Computed values

- wurtzite ZnO (P63mc), Ag on Zn's site next to interstitial Li, charge 0, Cs symmetry, local vibrational mode: the 3rd highest of 6, in a phonon gap: r2SCAN meta-GGA squared amplitude of the normalized mass-weighted eigenvector on a nearby O atom (larger value of 2 such atoms) 0.23, fractional contribution of the defect's lithium atom to the kinetic energy of the mode 0.19, normalised kinetic energy distribution (KED) weight of the O atom contributing less to the mode out of 2 nearby 0.14, fraction of the mode's kinetic energy on one O atom 1.82 Å from the defect Li atom 0.04, fraction of the mode's kinetic energy on one O atom 1.83 Å from the defect Li atom 0.04, fraction of the mode's kinetic energy on one O atom 1.97 Å from the defect Li atom 0.04
- N vacancy with added 2 H near the interface of pseudomorphic Al0.25Ga0.75N on GaN(0001), 1.6 Å deep in GaN, interface 1, Ga-face (0001) GaN/Al0.25Ga0.75N: HSE06 hybrid DFT (remark: one site in one model; the passivant doesn't stay bonded at the defect; its depth differs with its charge; this method missed its lab check) +3/+1 trap level above the GaN valence band edge 1.05 eV
- (111) facet of SrF2, reaction Sr* + 2 F* + TMEDA(g) → Sr vacancy + SrF2(TMEDA)(g) (TMEDA = tetramethylethylenediamine) at a top Sr atom (originally bonded to 7 F), A = 1.29 nm² per surface cell: RPBE//r2SCAN+rVV10 (remark: not checked against measurements) overall reaction energy per removed atom 4.11 eV
- ordered Mg0.75Cd0.25Te (P-43m), Ag_Mg center, ordered alloy: DD-RSH-CAM (remark: this method missed its lab check) most positive stable charge 1 e, minimum stable charge q_min -1 e
- initially bare Au(111), after adsorbing 10.3 O per nm², 0.87 nm² cell: rev-vdW-DF2//r2SCAN+rVV10 (remark: a rebuilt layer, which a real surface needn't reach; r2SCAN+rVV10 missed its lab check on level shifts) φ 5.98 eV, Δφ vs. the unmodified surface 0.54 eV
- TaSi2 (P6222), Ir migration by the vacancy mechanism, on Ta's site, paired with a vacancy of Ta: PBEsol on r2SCAN geometries (remark: not checked against measurements) solute–vacancy binding energy (positive = attractive) 0.37 eV
- a-In-Ga-O (cation ratio In:Ga = 1:2), O atom (bonded to 3 In and 1 Ga; 3.73 Å from the defect) at an O vacancy (charge +2; the missing O was bonded to 2 In and 2 Ga; nearest metals In at 2.0 Å, Ga at 2.3 Å, Ga at 2.4 Å, In at 2.5 Å and In at 3.5 Å): r2SCAN meta-GGA (remark: not checked against measurements; a learned potential made the glass; without the cell's charged background, about 0.2 eV higher per unit of positive charge; with the core hole its sign may differ) O 1s binding energy shift in the initial-state approximation, relative to the O mean in the pristine film -0.18 eV, O 1s BE shift (initial state only, same atom, defective minus pristine) 0.05 eV
- NbP (I4_1md), suspended (100)-oriented film, 0.67 nm in thickness,, slab of 4 atomic layers, ordered N adlayer (2.6 atoms/nm²) on the top surface, 300 K, transport along [001]: PBEsol on rescaled r2SCAN geometries (remark: not checked against measurements; functionals differ widely on its moments) Sharvin conductance per unit width 2.42 G₀/nm, ballistic electrical conductance divided by cross-section area 0.282 ×10¹⁵ S/m², conductance per unit cross section relative to bulk in the ballistic limit 10.5, CRTA conductivity divided by the bulk value at identical τ 5.99, ballistic conductance normalized to the clean-film value in the same crystallographic direction 1.03
- the reaction MoF6* → MoF5* + F* on Mo(321) precovered with 10.8 O per nm², 1.11 nm² cell: RPBE//rev-vdW-DF2 (remark: the layer rearranges into a higher form than its reference, and a lower one may exist; further bonds break past the saddle) ETS relative to the gas-phase reactant -0.04 eV
- Pt(111)/w-Al0.67Sc0.33N(0001)/Pt(111) capacitor in short circuit, 8 cation planes thick, ordered alloy with zigzag chains of the rarer cation, fcc Pt strained to fit the film, abrupt single-domain model, with Ta in place of the metal of the electrode's first plane at its top interface, polarized away from the top interface, at the interface that the polarization points away from: r2SCAN+rVV10 (remark: not checked against measurements; an electrode reconstructed) N(film)–Ta(electrode) contacts per unit interface area 25.3 per nm², shortest contact distance between film N and electrode Ta atoms 2.27 Å, mean interfacial bond length between film N and electrode Ta 2.37 Å, Al(film)–Ta(electrode) contacts per unit interface area 14.5 per nm², shortest contact distance between film Al and electrode Ta atoms 2.71 Å, mean interfacial bond length between film Al and electrode Ta 2.91 Å
- HCOO adsorbed on Rh(111) precovered with 1.9 (MeCp) per nm², 1.57 nm² cell: RPBE//rev-vdW-DF2 (remark: the same calculation in rev-vdW-DF2 missed its lab check on clean surfaces) ΔE_form with H2O, CH4 and H2 gases as the energy reference 2.04 eV
- rhombohedral Bi2Se3 (R-3m), Ta_Bi center: r2SCAN+rVV10 with HSE06 band edges (remark: a further charge may be stable; this method missed its lab check) most positive stable charge 2 e, minimum stable charge q_min 0.00 e